Simulation summary

With PBEsol, we obtain for trigonal Mg6S5Se (P3m1) (+2% biaxial strain in (10-10), no Poisson relaxation) an average distance from each atom to its closest neighbor of 2.488 Å, a shortest Se–neighbor distance in the first coordination shell of 2.551 Å and a distance from Se to its farthest first-shell neighbor of 2.615 Å.
Calculations on tetragonal Cu2Cr2PAs (P4mm) ([110]–[001] shear strain: +1.8%) with PBEsol yield an average distance from each atom to its closest neighbor of 2.375 Å, a shortest Cu–neighbor distance in the first coordination shell of 2.414 Å and a distance from Cu to its farthest first-shell neighbor of 2.966 Å.
Calculations on tetragonal Sr3HfZr2O9 (P4/mmm) (+2% axial strain along [001] at fixed cross-section) with r2SCAN yield an average distance from each atom to its closest neighbor of 2.245 Å, a shortest Hf–neighbor distance in the first coordination shell of 2.068 Å and a distance from Hf to its farthest first-shell neighbor of 2.084 Å.
Calculations on rhombohedral Al5P2As3 (R3m) (+1% biaxial strain in (0001), no Poisson relaxation) with PBE yield an average distance from each atom to its closest neighbor of 2.436 Å, a shortest As–neighbor distance in the first coordination shell of 2.475 Å and a distance from As to its farthest first-shell neighbor of 2.488 Å.
With PBE, we obtain for monoclinic Zn6S5Te (Cm) (+2% axial strain along [100] at fixed cross-section) an average distance from each atom to its closest neighbor of 2.394 Å, a shortest Zn–neighbor distance in the first coordination shell of 2.337 Å and a distance from Zn to its farthest first-shell neighbor of 2.632 Å.
With r2SCAN, we obtain for a two-dimensional structure of TaSnS3Se (biaxially strained in plane by +2%) an average distance from each atom to its closest neighbor of 2.497 Å, a distance between the outermost atomic planes of 2.911 Å, a shortest Ta–neighbor distance in the first coordination shell of 2.358 Å and a distance from Ta to its farthest first-shell neighbor of 2.684 Å.
With PBEsol, we obtain for rhombohedral Al2PAs (R3m) (+3.6% biaxial strain in (0001), no Poisson relaxation) an average distance from each atom to its closest neighbor of 2.438 Å, a shortest Al–neighbor distance in the first coordination shell of 2.398 Å and a distance from Al to its farthest first-shell neighbor of 2.498 Å.
Calculations on tetragonal SrCo2As2 (I4/mmm) ([001]–[110] shear strain: +4.5%) with PBEsol yield an average distance from each atom to its closest neighbor of 2.464 Å, a shortest Co–neighbor distance in the first coordination shell of 2.298 Å and a distance from Co to its farthest first-shell neighbor of 2.312 Å.